Calculated properties

ωB97M-V//r2SCAN+rVV10 run on (010) facet of YF3, reaction Y(NMe2)2* + F* + HNMe2(g) → Y(NMe2)3* + HF(g) at a top Y atom (originally bonded to 8 F), 1.66 nm² cell (remark: not checked against measurements; a state may be metastable) finished: reaction energy of the ligand's uptake = 3.45 eV
ωB97M-V/SMD//B3LYP-D4 run on the second transition state in the aqueous cleavage of the Ge-Sn bond of GeH3-SnH3 (a cluster model of GeSn) by water, 3 further explicit waters, in pure water, direct path with no adduct; at this point: H transfer finished: intrinsic atomic orbital charge on the central Ge = 0.82 e, intrinsic atomic orbital charge on the leaving Sn = 0.10 e
PBE0-D3(BJ)//ωB97X-D3(BJ) run on AsCl3⁻ + O dissociation channel of electron attachment to an isolated AsOCl3 molecule (remark: not checked against measurements) finished: thermochemical threshold energy at 0 K = 1.07 eV
r2SCAN run on B2 LaMg in Pm-3m, r2SCAN structure finished: ballistic conductance per area (across the (001) plane) = 0.411 ×10¹⁵ S/m², ballistic conductance per area (across the (110) plane) = 0.475 ×10¹⁵ S/m², ballistic conductance per area (across the (111) plane) = 0.496 ×10¹⁵ S/m²
r2SCAN+rVV10 run on Mo(CO)6 adsorbed on an amorphous Si2N2O surface terminated with 1.7 NH2, 3.4 OH and 3.4 NH groups per nm², coverage 0.85 per nm², intact (remark: one small patch, and a learned potential made the glass; the surface is metastable, as it has a lower form) finished: shortest nonbonded distance from adsorbate O to surface Si = 3.18 Å
rev-vdW-DF2 with spin-orbit coupling run on rhombohedrally stacked 8-layer WS2 with the layer sequence AbA BcB CaC AbA BcB CaC AbA BcB, sites lettered from the bottom, anions in capitals (remark: not checked against measurements) finished: mean electrostatic potential at layer 2's atoms minus layer 1's (from the bottom) = -51.8 mV, mean electrostatic potential at layer 3's atoms minus layer 2's (from the bottom) = -60.7 mV, mean electrostatic potential at layer 4's atoms minus layer 3's (from the bottom) = -60.8 mV, mean electrostatic potential at layer 5's atoms minus layer 4's (from the bottom) = -60.8 mV, mean electrostatic potential at layer 6's atoms minus layer 5's (from the bottom) = -60.8 mV, mean electrostatic potential at layer 7's atoms minus layer 6's (from the bottom) = -60.9 mV
G₀W₀@r2SCAN + r2SCAN relaxation energies run on tetragonal ZrO2, Pd(i) center (remark: a lower state may be missing; less sure for a partly filled d or f shell; an unsure finite-size correction; the host's gap may be too narrow; not converged with the cell's size; not checked against measurements) finished: transition level above valence band (+4/+2) = 2.02 eV
HSE06-D3(BJ)//r2SCAN+rVV10 run on amorphous Si3N4 with 4.3 NH2 and 4.3 NH per nm², MoCl5 adsorbed on a full inhibitor layer of hexafluoroacetylacetone (enol) (bound by Hhfac + NH2* → C5HO2F6* + NH3; 1.7 per nm²), less one molecule per cell,, 1.16 nm² cell (remark: not checked against measurements; one patch of a glass that a learned potential made; the slab has a lower form) finished: molecular adsorption energy (negative if bound) = -1.46 eV
CCSD(T)//ωB97X-D3(BJ) run on gas-phase dissociative electron attachment e⁻ + InH2(iPr) → InH2 + iPr⁻ (remark: not checked against measurements) finished: thermochemical threshold energy at 0 K = 2.59 eV
B2GP-PLYP-D3(BJ)//ωB97X-D3(BJ) run on gas-phase dissociative electron attachment e⁻ + WMe5 → WMe4 + CH3⁻ (remark: not checked against measurements) finished: thermochemical threshold energy at 0 K = 1.82 eV
HSE06 run on H interstitial at Si3N4/polar Al0.25Ga0.75N interfaces, 1.7 Å into the amorphous Si3N4 from interface 1, the metal face, (0001), of Al0.25Ga0.75N against Si3N4, bonded to 1 N at charge +1, bonded to 1 Ga at charge -1, Fermi level at the VBM of Al0.25Ga0.75N, against H2 molecules (remark: one site in one model; not checked against measurements) finished: formation energy (charge -1) = 3.49 eV
PBE0-D3(BJ) run on gaseous V(nPr)Cl3 finished: dipole moment = 3.83 D, HOMO energy = -7.48 eV, theoretical HOMO-LUMO gap = 3.77 eV, zero-point energy = 254.6 kJ/mol, standard entropy at 298 K = 438 J/(mol K), harmonic wavenumber of the strongest infrared band = 465 cm-1
r2SCAN+rVV10 in VASP run on Me2S adsorbed on hydroxylated α-Al2O3(0001), with 15.3 bridging OH per nm², coverage 0.73 per nm², intact (remark: not checked against measurements) finished: adsorption energy (negative if bound) = -0.53 eV
RPBE on r2SCAN geometries run on Si_i in amorphous Ta36Si14N50, relaxed from the largest voids, mean over sites (remark: not checked against measurements; a learned potential made the glass; the glass settled further at some sites) finished: solution energy (against bulk Si) = 0.80 eV
rev-vdW-DF2 run on CH3C(N)NH* on Al/Co-terminated CoAl(110) finished: shortest bond from adsorbate C to surface Co = 2.05 Å, shortest bond from adsorbate N to surface Al = 1.86 Å, shortest bond from adsorbate N to surface Co = 1.89 Å, C-H bond length within the adsorbate = 1.10 Å, C-C bond length within the adsorbate = 1.50 Å, longest C-N bond length within the adsorbate = 1.38 Å
HSE06 ΔSCF on r2SCAN geometries run on amorphous In-Ga oxide (In:Ga = 1:1), O atom (neighbours Ga at 1.87 Å (which has 4 O), In at 2.15 Å (6 O), In at 2.19 Å (6 O); 3.26 Å from the defect) at an O vacancy (charge +2; the missing O was bonded to 1 In and 2 Ga; nearest metals Ga at 1.8 Å, In at 2.3 Å, Ga at 2.7 Å, Ga at 2.8 Å and In at 3.2 Å) (remark: not checked against measurements; a learned potential made the glass; includes a lasting rearrangement of the glass; without the cell's charged background, about 0.2 eV higher per unit of positive charge) finished: core-level O 1s binding-energy shift (relative to its element's mean in the defect-free film) = -0.86 eV
r2SCAN on r2SCAN+rVV10 geometries run on Mo(110)-(2×1) with 0.5 ML of O in threefold hollow sites, S atom (in CH3S; bonded to C, and to 3 Mo of the surface) of reacted MeSH (split into CH3S (on Mo) and H (on Mo)), coverage 0.89 per nm² (remark: other products may be lower) finished: Bader charge of S (ground state) = -0.47 e, Bader charge of S (with the core hole, counting its charge) = -0.39 e, adsorbate's gain of Bader electrons with the core hole (which overstates the charge transfer) = 0.77
r2SCAN+rVV10 run on AlN (wurtzite), Sc content 16.7% of cation sites, stress-free, one quasi-random Al40Sc8N48 cell finished: mean Bader charge of Al = 2.50 e, mean Bader charge of Sc = 1.89 e, mean Bader charge of N = -2.40 e
LAK run on pyrite-type SiP2 in Pa-3, r2SCAN structure finished: mean Fermi velocity = 4.79 ×10⁵ m/s
ωB97M-V//ωB97X-D3(BJ) run on the gas-phase dissociative ionization e⁻ + MeNO2 → NO2 + CH3⁺ + 2 e⁻, parent molecule: nitromethane finished: thermochemical threshold energy at 0 K = 12.31 eV
PBEsol on r2SCAN geometries run on substitutional Al on the W site in amorphous W2N, mean over sites (remark: not checked against measurements; a learned potential made the glass) finished: substitution energy (against bulk Al and bulk W) = -0.52 eV
r2SCAN run on Si (Fd-3m) with Ge on 1.56% of the Si sites (7.7×10²⁰ cm⁻³), periodic array of neutral dopants, at the undoped r2SCAN lattice, no spin-orbit coupling (remark: not checked against measurements) finished: band velocity relative to the undoped band's (corrected for the array's band folding, conduction band, at the level that one electron per dopant would reach) = 1, spectral weight kept by the unfolded band (conduction band, at the level that one electron per dopant would reach) = 99 %, share of the band on Ge (conduction band, at the level that one electron per dopant would reach) = 2.0 %, share of the band on the replaced atom before doping (conduction band, at the level that one electron per dopant would reach) = 1.6 %
ωB97X-D3(BJ) run on gaseous CHI3, name: triiodomethane finished: zero-point energy = 0.475 eV, lowest harmonic wavenumber = 106 cm-1, highest harmonic wavenumber = 3217 cm-1
r2SCAN+rVV10//rev-vdW-DF2 run on adlayer of MeCp on Si-terminated PtSi(011) (axes b < a < c), 1.58 nm² cell (remark: not checked against measurements) finished: mean formation energy per adsorbate (0.6 per nm², against CH4(g) and H2(g)) = 5.64 eV, mean formation energy per adsorbate (1.3 per nm², against CH4(g) and H2(g)) = 5.64 eV, mean formation energy per adsorbate (1.9 per nm², against CH4(g) and H2(g)) = 5.67 eV, mean formation energy per adsorbate (2.5 per nm², against CH4(g) and H2(g)) = 5.70 eV, mean formation energy per adsorbate (3.2 per nm², against CH4(g) and H2(g)) = 5.94 eV, mean formation energy per adsorbate (5.1 per nm², against CH4(g) and H2(g)) = 6.33 eV